Calculated properties

Within binary-encounter-Bethe (BEB) theory on G0W0 levels//ωB97X-D3(BJ), gaseous Ni(O)H (name: hydridooxonickel) (remark: not checked against measurements; a ground state's spin is unsure) is found to have a σ_max (total electron-impact ionization) of 5.42 Å² and an electron kinetic energy at the ionisation cross-section peak (E_peak) of 108 eV.

The band of the twist of NH2 bonded to Hf and Si (one mode per cell) at the reacting site after the step N-H* + Hf(NEtMe)4 → N-Hf(NEtMe)3* + HNEtMe on β-Si3N4(0001) (NH2: 6.0 nm⁻², NH: 6.0 nm⁻²) (1.5 nm² cell) was studied in DFT-PBEsol (remark: not checked against measurements; the product may have lower forms; rough, from few k-points), where its infrared band strength per cell, summed over the two in-plane axes equals 110 km/mol.

Within DFT-r2SCAN, substitutionally Al-doped w-CdSe (P6_3mc), Al on 6.25% of the Cd sites, 1.1×10²¹ cm⁻³ (periodic array of neutral dopants, at the undoped r2SCAN+rVV10 lattice, no spin-orbit coupling) (remark: not checked against measurements) is found to have an EV(doped) − EV(undoped) with the host cores aligned of -0.066 eV, an unfolded weight at the valence band edge Ev of 83 %, a percentage contribution of aluminum to the valence band maximum (VBM) of 0.1 %, a CBM shift upon doping, with host-core alignment of -0.151 eV, a spectral weight retained by the conduction band edge of 96 % and an aluminum character of the conduction band edge of 4.1 %.

the reaction MoH2Cp2* → MoHCp2* + H* on Mo(321) precovered with 10.8 NH per nm² (1.67 nm² cell) was studied in harmonic transition-state theory on optB88-vdW//rev-vdW-DF2 (remark: the same calculation in rev-vdW-DF2 missed its lab check on clean surfaces' barriers; no saddle, as the path falls straight to the products; may be too fast, as any rise to the separated fragments isn't counted), where its base-10 logarithm of the reaction probability per incident gas molecule at 300 °C, if not blocked by the layer equals -4.5.

A vanadium dopant on a B site in c-boron nitride (charge +2, atom: N with 3 B at 1.59 Å and 1 V at 1.75 Å, 1.7 Å from the defect) was studied in PBEsol ΔSCF on r²SCAN geometries (remark: such values missed their lab check; less sure, as charge may have moved towards the hole), where its N 1s XPS chemical shift relative to the defect-free host equals 1.41 eV.

Within PBEsol on r²SCAN+rVV10 geometries, a free-standing (0001) film of 7 cation layers cut from α (corundum, R-3c) Al2O3 (indexed on a 4.8 × 4.8 × 13.0 Å cell, 2×2 cell, bare, doped with 2 Mg for Al and 1 O vacancy per 78 Å² cell, dopants in the middle layers) (remark: not checked against measurements) is found to have a solution energy (taking up rock-salt MgO and giving off corundum) of 1.547 eV per Mg and a magnitude of the doping-induced change in the vacuum-level step of 0.00 eV.

a single V adatom at a step running parallel to the close-packed rows of V(110) was studied in DFT-PBEsol (remark: the same calculation in r2SCAN+rVV10 missed its lab check on metal adatoms; functionals disagree on its spin), where its adatom adsorption energy at the lower step edge, referenced to the isolated atom (negative if bound) equals -5.718 eV.

A Zn atom (bonded to 4 O; 2.36 Å from the defect) at an O vacancy holding two H (charge 0; as two H on metals; the missing O was bonded to 3 In and 1 Zn; nearest metals In at 2.0 Å, Zn at 2.1 Å, In at 2.2 Å, In at 2.3 Å and Zn at 3.6 Å) in amorphous InGaZnO_x (In/Ga/Zn molar ratio 2/1/2) was studied in DFT-r2SCAN (remark: not checked against measurements; a learned potential made the glass; with the core hole its sign may differ), where its initial-state ΔBE(Zn 1s) vs. the Zn mean in the defect-free film equals -0.08 eV and its Zn 1s binding energy shift without final-state effects, relative to the same atom in the absence of the defect equals -0.12 eV.